Computed values

DFT-HSE06 run on SrBiO₃ (P2₁/c, #14) finished: computed band gap = 1.39 eV
r2SCAN+D4 run on HfMo2O8 (P-31c) finished: volume = 15.6 Å³ per atom
r2SCAN+rVV10 run on Au₂GeTe₂Se (Cmc2₁, #36) finished: computed band gap = 0.00 eV
r2SCAN+rVV10 run on YHg(111) slab (Pm3̄m, #221) finished: work function = 3.49 eV
DFT-r2SCAN run on Hf₂AlN MAX phase(202̄1) slab (P6₃/mmc, #194) finished: surface energy = 1.87 J/m²
DFT-r2SCAN run on Ti₄TcMn (Pmmn, #59) finished: formation energy = -0.23 eV per atom
DFT-r2SCAN run on Li₂SrSiO₄ (P3₁21, #152) finished: electron effective mass = 0.67 electron masses
RPBE run on Fe3Co4Ge2 (P-3m1), (01-13) surface finished: surface energy = 1.57 J/m²
DFT-r2SCAN run on CsTaWO₆ (Imma, #74) finished: density = 7.03 g/cm³, energy above competing phases = 7 meV/atom, cohesive energy = 6.46 eV/atom
DFT-HSE06 run on BeCdSi₂As₄ (I4̄, #82) finished: formation energy = -0.20 eV per atom
r2SCAN+rVV10 run on rocksalt ZrN (Fm3̄m, #225), non-spin-polarized finished: formation energy = -2.02 eV per atom; vs experiment: ZrN (cubic, Fm-3m): formation enthalpy = -366 kJ/mol, or -1.9 eV/atom
derived from HSE06, and from the study of self-trapping (r2SCAN, with the carrier's self-interaction removed), with any spin-orbit correction run on CeHf₃O₈ (P1, #1) finished: computed band gap, with any spin-orbit shift, less the depth of the self-trapped hole's level = 2.06 eV
DFT-r2SCAN run on Ca₃Ga₂Ge₄O₁₄ (C2, #5) finished: formation energy = -2.35 eV per atom
DFT-r2SCAN run on Bi₆IrO₁₂ (R3̄, #148) finished: density = 9.44 g/cm³, energy above competing phases = 17 meV/atom, cohesive energy = 4.07 eV/atom
DFT-r2SCAN run on Y₂AsS (Pnma, #62) finished: computed band gap = 0.00 eV
r2SCAN+U run on CaBiVO₅ (Pbca, #61) finished: magnetic moment = 0.00 μB per atom
DFT-HSE06 run on NiSn(BO₃)₂ (R3̄, #148) finished: volume = 9.5 Å³ per atom
DFT-r2SCAN run on Mn₄Co₁₁Ge₅ (R3̄m, #166) finished: magnetic moment = 1.30 μB per atom
DFT-HSE06 run on Li₂CaGeO₄ (I4̄2m, #121) finished: computed least direct gap = 6.23 eV, computed band gap with spin-orbit coupling = 6.21 eV, density = 3.63 g/cm³, energy above competing phases = -4 meV/atom
r2SCAN+rVV10 run on sulvanite-type Cu₃VTe₄(100) slab (remark: may be polar) finished: surface energy = 0.66 J/m²
r2SCAN+U run on Ba₁₆Mn₇ZrO₃₂ (C2/m, #12) finished: shear modulus = 56 GPa, Young's modulus = 143 GPa
r2SCAN+D4 run on AlAsO₃ (R3̄, #148) finished: density = 4.02 g/cm³, energy above competing phases = 2 meV/atom
DFT-r2SCAN run on In₃AsSe₆ (Cm, #8) finished: formation energy = -0.51 eV per atom
r2SCAN+rVV10, against HSE06's band edges run on ordered In₀.₇₅Ga₀.₂₅Sb (P4̄3m, #215), interstitial hydrogen atom (Hᵢ) finished: defect's deepest level, from the nearer band edge = 0.04 eV, defect's donor level, below the conduction-band bottom = 0.04 eV, defect's acceptor level, above the valence-band top = 0.35 eV, formation energy of interstitial H⁺ at the valence-band top = 1.52 eV
DFT-r2SCAN run on Hf₃Pd₃Al₂(112) slab (Cmcm, #63) finished: surface energy = 1.72 J/m²
r2SCAN+rVV10 run on K6HgS4 (P63mc) finished: formation energy = -1.18 eV per atom
DFT-r2SCAN run on Ti2InN (P63/mmc), (10-10) surface finished: adsorption energy of H by r2SCAN = -0.55 eV, adsorption energy of OH by r2SCAN = -1.606 eV, adsorption energy of H less that of OH by r2SCAN = 1.06 eV
r2SCAN+rVV10 run on Fe2Ga2Se5 (C2/m) finished: exfoliation energy = 16.7 meV/Å², exfoliation energy without the dispersion term = 2.9 meV/Å²
DFT-r2SCAN run on L12 Pt3Ga (Pm-3m) finished: computed band gap = 0.00 eV
the study of a defect (r2SCAN+rVV10, against HSE06's band edges) run on BiS₂ (C2/m, #12), germanium-for-sulfur substitution (Ge_S) finished: defect's formation energy in mid-gap, under the growth that favours it = 2.48 eV
DFT-r2SCAN run on HfZnAl(100) slab (Cmmm, #65) finished: surface energy = 1.65 J/m²
the study of adsorption in BEEF-vdW (on RPBE's structures) run on Co₂AlSn(110) slab (Fm3̄m, #225) finished: spread of the adsorption energy of O over BEEF-vdW's ensemble = 0.31 eV